Calculated properties

acetic acid-assisted hydrolysis of the Si-N bond of Si(NHSiH₃)₂F-NHSiH₃ (a cluster model of silicon nitride) in aqueous solution, associative alternative to the lowest reaction path identified, at 1 M etchant with 3 more explicit waters; ωB97M-V/C-PCM//B3LYP-D4 (remark: this method missed its lab check; ωB97M-V's Si-N barriers are far below those from measured etch rates); Gibbs free energy barrier at 25 °C (largest rise from the reactants or any preceding minimum): 65.8 kJ/mol